DFT results

We ran DFT-LDA on Co3NiSi8 [No. 166] (-0.5% uniaxial deformation along [11-20]) and found that its near-Fermi-level density of states (DOS, window half-width ≈ 0.4 eV) is 0.281 states/eV per atom.
When Si2CGe [No. 156] (at 4 GPa) is calculated with GFN1-xTB (tight binding), the near-Fermi-level density of states (DOS, window half-width ≈ 0.4 eV) is 0.280 states/eV per atom.
We ran r2SCAN meta-GGA on Cu6Sn5 [C2/c] (+3% biaxial strain in the (001) plane, other dimensions held) and found that its near-Fermi-level density of states (DOS, window half-width ≈ 0.4 eV) is 0.334 states/eV per atom and its mean in-plane normal stress in the tension-positive convention is 5.585 GPa.
When CuGaSSe [No. 39] is calculated with DFT (PBE), the near-Fermi-level density of states (DOS, window half-width ≈ 0.4 eV) is 0.064 states/eV per atom and the energy relative to the I212121 ordering is 32.22 meV per atom.
When Nb3TiO8 [P2/m] (-0.75% uniaxial strain along [001]) is calculated with DFT (PBEsol), the near-Fermi-level density of states (DOS, window half-width ≈ 0.4 eV) is 0.473 states/eV per atom, the E_strained − E_unstrained is 0.266 meV per atom and the σ (uniaxial, tension positive) is -0.969 GPa.
When TaMo3S8 [No. 187] (+4.5% uniaxial deformation along [0001]) is calculated with r2SCAN+D3(BJ), the near-Fermi-level density of states (DOS, window half-width ≈ 0.4 eV) is 0.165 states/eV per atom, the E_strained − E_unstrained is 4.790 meV per atom and the σ (uniaxial, tension positive) is 1.614 GPa.
When TiN [No. 194] is calculated with DFT-LDA, the near-Fermi-level density of states (DOS, window half-width ≈ 0.4 eV) is 0.475 states/eV per atom.
When FeNi2 [No. 69] is calculated with DFT (PBEsol), the near-Fermi-level density of states (DOS, window half-width ≈ 0.4 eV) is 1.009 states/eV per atom, the spin polarization near the Fermi level is -42.20 % and the maximum local spin moment is 2.558 μ_B.